Calculated properties

[HSE06+D3] orthorhombic Rb₂SnO₂ (P2₁2₁2₁): maximum phonon frequency ω_max at Γ (HSE06, no NAC) = 640 cm⁻¹, HSE06 IR intensity ratio I_max/ΣI = 27 %, integrated molar absorption coefficient of the strongest IR line at the HSE06 level = 595 km/mol per formula unit, summed intensity of all IR-active modes per unit volume with the HSE06 hybrid functional = 19.12 km/mol per Å³